Crystal; Symmetry; Case; Method; Remark; Result
Si; -; Sb_Si–N_i pair, charge +1, spin 1/2, about Cs symmetry, nucleus: Sb with 4 Si at 2.57 to 2.67 Å, part of the defect, 3.32 Å from the atom with the most spin; DD-PBE0 on HSE06 geometries; sensitive to the k-mesh; "electric quadrupole coupling eQV_zz/h of the antimony-121 nucleus -130 MHz; spin density integrated over the atom's Voronoi cell 0.045 electrons"
beta-Si3N4; -; Sb_N center, charge +1, spin 1/2, on the N site with 3 Si at a mean 1.74 Å, about Cs symmetry, nucleus: Sb with 3 Si at 2.41 to 2.61 Å and 2 N at 2.69 Å, part of the defect and with the most spin; r2SCAN on HSE06 geometries; this charge is never the stable one; "electric quadrupole coupling eQV_zz/h of the antimony-121 nucleus -409 MHz; spin density integrated over the atom's Voronoi cell 0.348 electrons"
alpha-Al2O3; R-3c, No. 167; Sb_Al center, charge +1, spin 1/2, about C3 symmetry, nucleus: Sb with 6 O at 2.03 to 2.11 Å, part of the defect and with the most spin; DD-PBE0 on HSE06 geometries; this charge is never the stable one; "electric quadrupole coupling eQV_zz/h of the antimony-121 nucleus 8.21 MHz; spin density integrated over the atom's Voronoi cell 0.341 electrons"
indium gallium zinc oxide InGaZnO4; P2/m, No. 10; Sb_Ga center, Ga and Zn ordered in rows, charge +1, spin 1/2, about Cs symmetry, nucleus: Sb with 5 O at 1.94 to 2.15 Å, part of the defect and with the most spin; HSE06; this charge is never the stable one; "electric quadrupole coupling eQV_zz/h of the antimony-121 nucleus 105 MHz; η 0.15; spin density integrated over the atom's Voronoi cell 0.294 electrons; net s-electron spin within the atom's projector augmented-wave sphere 0.236 electrons; l = 1 component of the spin population in the atom's PAW sphere 0.023 electrons; d contribution to the site's PAW-sphere spin magnetisation 0.004 electrons"